Formula, Space group, Case, measured, Theory, Result
Na₂Mg₃Te₄, "P4̄3m, cubic", -, -, AM05, formation energy from the elements -0.78 eV atom⁻¹
2H-indium monoarsenide, -, -, "InAs (phase not stated): bulk modulus 57.9 GPa (293 K, from single-crystal elastic constants)", PBEsol, bulk modulus 55 GPa
potassium tetrafluorogallate (KGaF₄), "I4̄m2, tetragonal", -, -, r2SCAN, electron band mass 0.66 m_0
ordered GaP₀.₅As₀.₅, "Pmn2₁, orthorhombic", "+2% biaxial strain in the (001) plane, other dimensions held", -, r2SCAN, wavenumber of the lowest-lying optical phonon at the Brillouin zone centre (negative if imaginary) 81.35 cm⁻¹
SbGa₃P₃As, "Cm, monoclinic", -, -, optB88-vdW, V/N 23.4 Å³ per atom
ZrWN₂, "P4/mmm, tetragonal", -, -, r2SCAN, "near-Fermi-level density of states (DOS, window half-width ≈ 0.2 eV) 0.489 states/eV per atom; mean carrier speed at the Fermi energy 6.197 10⁵ m/s"
silver monobromide (AgBr), -, "2D sheet, on the lattice of AgI", -, HSE06, ionization potential 7.16 eV
γ-TeO2, P212121, "+2% biaxial strain in the (100) plane, other dimensions held", -, PBE, electron band mass 0.74 m_0